- YMgIn in P-62m: r²SCAN crystal density 4.97 g/cm3, formation energy with respect to competing phases -84 meV atom⁻¹, crystal binding energy relative to isolated atoms 3.27 eV per atom, density of states at the Fermi level 0.13 per eV per atom
- Sr2SnSe2S2 in No. 40: r2SCAN+rVV10 crystal density 4.35 g/cm3, formation energy with respect to competing phases 2 meV atom⁻¹, crystal binding energy relative to isolated atoms 4.29 eV per atom
- Sc2GeTe4 in No. 12: r²SCAN crystal density 5.31 g/cm3, formation energy with respect to competing phases 53 meV atom⁻¹, crystal binding energy relative to isolated atoms 4.00 eV per atom
- Sc5SiTe5 in C2/m: r²SCAN crystal density 5.07 g/cm3, formation energy with respect to competing phases 34 meV atom⁻¹, crystal binding energy relative to isolated atoms 4.59 eV per atom, density of states at the Fermi level 0.28 per eV per atom
- AgHgSBr in No. 51: r2SCAN+rVV10 crystal density 6.70 g/cm3, formation energy with respect to competing phases 10 meV atom⁻¹, crystal binding energy relative to isolated atoms 2.47 eV per atom [measured: AgHgSBr (orthorhombic): density 6.59 g/cm³ (X-ray density)]
- Hf5ZnSb3 in P63/mcm: r2SCAN+rVV10 crystal density 12.19 g/cm3, formation energy with respect to competing phases -32 meV atom⁻¹, crystal binding energy relative to isolated atoms 5.43 eV per atom, density of states at the Fermi level 0.40 per eV per atom
- CoSbS in P213: r2SCAN+rVV10 crystal density 7.21 g/cm3, formation energy with respect to competing phases 17 meV atom⁻¹, crystal binding energy relative to isolated atoms 4.01 eV per atom [measured: density 7.08 g/cm³ (ullmannite type, 298 K, high-pressure modification, X-ray density)]
- CuGa3As2Te2 in P-4m2: r²SCAN crystal density 5.64 g/cm3, formation energy with respect to competing phases 16 meV atom⁻¹, crystal binding energy relative to isolated atoms 3.22 eV per atom
- Mg5Tl2 in Ibam: r²SCAN crystal density 5.48 g/cm3, formation energy with respect to competing phases -5 meV atom⁻¹, crystal binding energy relative to isolated atoms 1.88 eV per atom, density of states at the Fermi level 0.34 per eV per atom [measured: density 5.43 g/cm³ (Mg5Ga2 type, powder, X-ray density)]
- Zr3SnO in No. 63: r²SCAN crystal density 7.44 g/cm3, formation energy with respect to competing phases 97 meV atom⁻¹, crystal binding energy relative to isolated atoms 6.03 eV per atom, density of states at the Fermi level 0.57 per eV per atom
- Hf4C3N in C2/m: r²SCAN crystal density 12.91 g/cm3, formation energy with respect to competing phases 1 meV atom⁻¹, crystal binding energy relative to isolated atoms 7.98 eV per atom, density of states at the Fermi level 0.15 per eV per atom
- MgCd2Te3 in Imm2: r²SCAN crystal density 5.04 g/cm3, formation energy with respect to competing phases 1 meV atom⁻¹, crystal binding energy relative to isolated atoms 2.51 eV per atom
- CaSc2O4 in No. 62: r²SCAN crystal density 3.93 g/cm3, formation energy with respect to competing phases -16 meV atom⁻¹, crystal binding energy relative to isolated atoms 6.75 eV per atom [measured: density 3.89 g/cm³]
- tetragonal BaO2 in I4/mmm: r²SCAN crystal density 5.65 g/cm3, formation energy with respect to competing phases -208 meV atom⁻¹, crystal binding energy relative to isolated atoms 4.66 eV per atom [measured: density 5.43 g/cm³ (tetragonal)]
- Y2Co3Ga9 in No. 63: r²SCAN crystal density 7.56 g/cm3, formation energy with respect to competing phases -5 meV atom⁻¹, crystal binding energy relative to isolated atoms 3.88 eV per atom, density of states at the Fermi level 0.35 per eV per atom
- BiRhS in P213: r²SCAN crystal density 9.67 g/cm3, formation energy with respect to competing phases -69 meV atom⁻¹, crystal binding energy relative to isolated atoms 4.05 eV per atom [measured: density 9.88 g/cm³ (pyrite-type derivative, 298 K, X-ray density)]
- BaGa2GeS6 in No. 1: r²SCAN crystal density 3.80 g/cm3, formation energy with respect to competing phases -9 meV atom⁻¹, crystal binding energy relative to isolated atoms 4.04 eV per atom [measured: BaGa2GeS6 (trigonal, R3): density 3.902 g/cm³ (calculated from lattice parameters, X-ray)]
- Ti5MoN6 in No. 12: r²SCAN crystal density 6.07 g/cm3, formation energy with respect to competing phases 34 meV atom⁻¹, crystal binding energy relative to isolated atoms 6.49 eV per atom, density of states at the Fermi level 0.44 per eV per atom
- Er2NiSn6 in No. 65: r²SCAN crystal density 8.60 g/cm3, formation energy with respect to competing phases -5 meV atom⁻¹, density of states at the Fermi level 0.31 per eV per atom
- Co3Ni8 in No. 12: r²SCAN crystal density 9.25 g/cm3, formation energy with respect to competing phases 10 meV atom⁻¹, crystal binding energy relative to isolated atoms 4.65 eV per atom, density of states at the Fermi level 0.83 per eV per atom
- Cr2Ru in No. 139: r²SCAN crystal density 8.72 g/cm3, formation energy with respect to competing phases 160 meV atom⁻¹, crystal binding energy relative to isolated atoms 4.26 eV per atom, density of states at the Fermi level 1.05 per eV per atom
- NiMnTiO4 in P4322: r2SCAN+U crystal density 4.84 g/cm3, formation energy with respect to competing phases 2 meV atom⁻¹
- Al4SiC4 in No. 62: r²SCAN crystal density 3.04 g/cm3, formation energy with respect to competing phases 32 meV atom⁻¹, crystal binding energy relative to isolated atoms 5.70 eV per atom [measured: Al4SiC4 (hexagonal, P63mc): density 3.03 g/cm³]
- beta-FeSO4: r2SCAN+U crystal density 3.53 g/cm3, formation energy with respect to competing phases -63 meV atom⁻¹ [measured: FeSO4 (phase not stated): density 3.65 g/cm³]
- Zr2CuGeSi3 in No. 63: r²SCAN crystal density 5.86 g/cm3, formation energy with respect to competing phases 14 meV atom⁻¹, crystal binding energy relative to isolated atoms 5.32 eV per atom, density of states at the Fermi level 0.27 per eV per atom
- Ca4Nb2O9 in P-3c1: r²SCAN crystal density 4.04 g/cm3, formation energy with respect to competing phases 11 meV atom⁻¹, crystal binding energy relative to isolated atoms 6.35 eV per atom
- Co2FeAl in No. 225: r²SCAN crystal density 7.38 g/cm3, formation energy with respect to competing phases -8 meV atom⁻¹, crystal binding energy relative to isolated atoms 4.81 eV per atom, density of states at the Fermi level 0.22 per eV per atom
- two-layer pseudowollastonite (CaSiO3) in No. 15: r²SCAN crystal density 2.92 g/cm3, formation energy with respect to competing phases 17 meV atom⁻¹, crystal binding energy relative to isolated atoms 6.31 eV per atom [measured: density 2.899 g/cm³ (pseudowollastonite, 298 K, X-ray)]
- Ba4Ti3O10 in No. 42: r²SCAN crystal density 5.95 g/cm3, formation energy with respect to competing phases 3 meV atom⁻¹, crystal binding energy relative to isolated atoms 6.33 eV per atom
- AlSiO3 in P-31m: r²SCAN crystal density 3.03 g/cm3, formation energy with respect to competing phases 246 meV atom⁻¹, crystal binding energy relative to isolated atoms 6.13 eV per atom
- Pd2SnBi in No. 59: r2SCAN+rVV10 crystal density 10.67 g/cm3, formation energy with respect to competing phases 18 meV atom⁻¹, crystal binding energy relative to isolated atoms 4.13 eV per atom, density of states at the Fermi level 0.47 per eV per atom
- Sb5Se in No. 44: r2SCAN+rVV10 crystal density 6.56 g/cm3, formation energy with respect to competing phases 96 meV atom⁻¹, crystal binding energy relative to isolated atoms 2.76 eV per atom, density of states at the Fermi level 0.50 per eV per atom